DFT results

compound; symmetry; system; functional; result
Mg₂PdNi; P4/mmm; Cd_Mg, site fraction 1/16; DFT-r2SCAN; "length of lattice vector a 4.204 Å; cell length c 3.353 Å; ⟨d⟩ from the doped site to its 12 NNs 2.798 Å; relative change in mean atomic volume 0.503 %"
FeCo₂PtNi₄; P4/mmm; -; DFT-r2SCAN; "length of lattice vector a 5.034 Å; cell length c 3.630 Å"